r²SCAN+rVV10 predicts that orthorhombic ScGeSe3 [Cmc2_1] (remark: has imaginary modes; without LO-TO splitting) has a highest phonon wavenumber at q = 0 (without LO–TO splitting) of 285 cm-1. r2SCAN predicts that rhombohedral ZnIn2SnF6 [R-3] (remark: has imaginary modes; without LO-TO splitting) has a highest phonon wavenumber at q = 0 (without LO–TO splitting) of 420 cm-1. r2SCAN gives AuCu3-type YPd3 (remark: without LO-TO splitting) a highest phonon wavenumber at q = 0 (without LO–TO splitting) of 182 cm-1. r²SCAN+rVV10 gives monoclinic Rb2PoSe4 [C2/m] (remark: without LO-TO splitting) a highest phonon wavenumber at q = 0 (without LO–TO splitting) of 254 cm-1. r²SCAN+rVV10 gives LaPS4 [I41/acd] (remark: without LO-TO splitting) a highest phonon wavenumber at q = 0 (without LO–TO splitting) of 589 cm-1. r²SCAN+U predicts that Ca3Cr2O8 [C2] (remark: without LO-TO splitting) has a highest phonon wavenumber at q = 0 (without LO–TO splitting) of 879 cm-1. r2SCAN gives Li8IrO6 [R-3] (remark: has imaginary modes; without LO-TO splitting) a highest phonon wavenumber at q = 0 (without LO–TO splitting) of 671 cm-1. r2SCAN predicts that tetragonal zinc antimonate [P4_2/mnm] (remark: without LO-TO splitting) has a highest phonon wavenumber at q = 0 (without LO–TO splitting) of 795 cm-1. r2SCAN gives cubic rhodium trifluoride [Fd-3m] (remark: without LO-TO splitting) a highest phonon wavenumber at q = 0 (without LO–TO splitting) of 590 cm-1. r2SCAN gives Sr2Bi2O5 [Ima2] (remark: has imaginary modes; without LO-TO splitting) a highest phonon wavenumber at q = 0 (without LO–TO splitting) of 571 cm-1. r²SCAN+rVV10 predicts that monoclinic KSbI4 [C2/m] (remark: has imaginary modes; without LO-TO splitting) has a highest phonon wavenumber at q = 0 (without LO–TO splitting) of 152 cm-1. r2SCAN predicts that hexagonal La3NiInS7 [P6_3] (remark: without LO-TO splitting) has a highest phonon wavenumber at q = 0 (without LO–TO splitting) of 355 cm-1. r2SCAN predicts that NiAs-type niobium monosulfide [P6_3/mmc] (remark: has imaginary modes; without LO-TO splitting) has a highest phonon wavenumber at q = 0 (without LO–TO splitting) of 379 cm-1. r²SCAN+rVV10 gives tetragonal SrCa2BiP [P4/mmm] (remark: has imaginary modes; without LO-TO splitting) a highest phonon wavenumber at q = 0 (without LO–TO splitting) of 357 cm-1. r2SCAN gives rhombohedral KLi6TaO6 [R-3m] (remark: without LO-TO splitting) a highest phonon wavenumber at q = 0 (without LO–TO splitting) of 734 cm-1. r²SCAN+rVV10 gives Na2Ag3Cl8 [C2/m] (remark: without LO-TO splitting) a highest phonon wavenumber at q = 0 (without LO–TO splitting) of 284 cm-1. r²SCAN+rVV10 gives orthorhombic Rb2AgVS4 [Fddd] (remark: without LO-TO splitting) a highest phonon wavenumber at q = 0 (without LO–TO splitting) of 480 cm-1. r2SCAN gives orthorhombic Ca2ZnMoN4 [Pmn2_1] (remark: without LO-TO splitting) a highest phonon wavenumber at q = 0 (without LO–TO splitting) of 884 cm-1. r²SCAN+U predicts that CaV4O8 [C2/m] (remark: has imaginary modes; without LO-TO splitting) has a highest phonon wavenumber at q = 0 (without LO–TO splitting) of 676 cm-1. r2SCAN predicts that cubic MgTiRhAl [F-43m] (remark: without LO-TO splitting) has a highest phonon wavenumber at q = 0 (without LO–TO splitting) of 369 cm-1. r2SCAN gives CaAuAs [P63/mmc] (remark: without LO-TO splitting) a highest phonon wavenumber at q = 0 (without LO–TO splitting) of 228 cm-1. r²SCAN+rVV10 gives Ag2HgGeTeSe3 [Cm] (remark: without LO-TO splitting) a highest phonon wavenumber at q = 0 (without LO–TO splitting) of 271 cm-1. r2SCAN gives Ca5V3O12F [P-1] (remark: without LO-TO splitting) a highest phonon wavenumber at q = 0 (without LO–TO splitting) of 931 cm-1. r2SCAN predicts that Y2O2(CN2) [P63/mmc] (remark: without LO-TO splitting) has a highest phonon wavenumber at q = 0 (without LO–TO splitting) of 2229 cm-1.